| crystal | space group | method | result |
|---|---|---|---|
| Ag3Au3In2 intermetallic | Pmmm | r²SCAN | absorptive part of the interband relative permittivity at 3 eV 4.5; absorptive part of the interband relative permittivity at 5 eV 3.9 |
| Mg5Sn2 intermetallic | Cmcm | r²SCAN | absorptive part of the interband relative permittivity at 0.5 eV 46; absorptive part of the interband relative permittivity at 0.75 eV 27; absorptive part of the interband relative permittivity at 1 eV 27; absorptive part of the interband relative permittivity at 1.25 eV 28; absorptive part of the interband relative permittivity at 1.5 eV 28; absorptive part of the interband relative permittivity at 2 eV 40 |
| Y4Ir2In5 | P2/m | r²SCAN | absorptive part of the interband relative permittivity at 3 eV 11; absorptive part of the interband relative permittivity at 5 eV 7.4 |
| barium platinum indium germanide Ba2Pt6InGe | C2/m | r²SCAN | absorptive part of the interband relative permittivity at 0.5 eV 51; absorptive part of the interband relative permittivity at 0.75 eV 31; absorptive part of the interband relative permittivity at 1 eV 22; absorptive part of the interband relative permittivity at 1.25 eV 22; absorptive part of the interband relative permittivity at 1.5 eV 20; absorptive part of the interband relative permittivity at 2 eV 20 |
| Y2Ni3CuSn4 intermetallic | P-4m2 | r²SCAN | absorptive part of the interband relative permittivity at 0.5 eV 48; absorptive part of the interband relative permittivity at 0.75 eV 32; absorptive part of the interband relative permittivity at 1 eV 19; absorptive part of the interband relative permittivity at 1.25 eV 14; absorptive part of the interband relative permittivity at 1.5 eV 13; absorptive part of the interband relative permittivity at 2 eV 11 |
| ThMgHg intermetallic | P-62m | r²SCAN | absorptive part of the interband relative permittivity at 3 eV 9.0; absorptive part of the interband relative permittivity at 5 eV 5.8 |
| KBi2 intermetallic | Fd-3m | r²SCAN+rVV10 | absorptive part of the interband relative permittivity at 3 eV 1.5; absorptive part of the interband relative permittivity at 5 eV 8.1 |
| Sc3MgCu2 intermetallic | P4/mmm | r²SCAN | absorptive part of the interband relative permittivity at 0.5 eV 62; absorptive part of the interband relative permittivity at 0.75 eV 41; absorptive part of the interband relative permittivity at 1 eV 25; absorptive part of the interband relative permittivity at 1.25 eV 18; absorptive part of the interband relative permittivity at 1.5 eV 18; absorptive part of the interband relative permittivity at 2 eV 11 |
| thulium platinum boride TmPt2B | P6222 | r²SCAN | absorptive part of the interband relative permittivity at 3 eV 14; absorptive part of the interband relative permittivity at 5 eV 10 |
| Zr6RhAu | Pm-3 | r²SCAN | absorptive part of the interband relative permittivity at 3 eV 10; absorptive part of the interband relative permittivity at 5 eV 7.6 |
| Ca4HfTa3N8 | R-3m | r²SCAN | absorptive part of the interband relative permittivity at 3 eV 5.4; absorptive part of the interband relative permittivity at 5 eV 2.7 |
| Pr3Tl intermetallic | Pm-3m | r²SCAN | absorptive part of the interband relative permittivity at 3 eV 9.7; absorptive part of the interband relative permittivity at 5 eV 7.5 |
| Ni7AlAs2Te2 | I4/mmm | r²SCAN | absorptive part of the interband relative permittivity at 0.5 eV 43; absorptive part of the interband relative permittivity at 0.75 eV 44; absorptive part of the interband relative permittivity at 1 eV 69; absorptive part of the interband relative permittivity at 1.25 eV 50; absorptive part of the interband relative permittivity at 1.5 eV 30; absorptive part of the interband relative permittivity at 2 eV 17 |
| Hf2ZrGa intermetallic | P4/mmm | r²SCAN | absorptive part of the interband relative permittivity at 0.5 eV 58; absorptive part of the interband relative permittivity at 0.75 eV 57; absorptive part of the interband relative permittivity at 1 eV 60; absorptive part of the interband relative permittivity at 1.25 eV 40; absorptive part of the interband relative permittivity at 1.5 eV 34; absorptive part of the interband relative permittivity at 2 eV 26 |
| BaAu4Sn6 | P-6m2 | r²SCAN | absorptive part of the interband relative permittivity at 0.5 eV 170; absorptive part of the interband relative permittivity at 0.75 eV 118; absorptive part of the interband relative permittivity at 1 eV 71; absorptive part of the interband relative permittivity at 1.25 eV 40; absorptive part of the interband relative permittivity at 1.5 eV 32; absorptive part of the interband relative permittivity at 2 eV 26 |
| Ni8AlB2 | C2/m | r²SCAN | absorptive part of the interband relative permittivity at 3 eV 9.5; absorptive part of the interband relative permittivity at 5 eV 8.0 |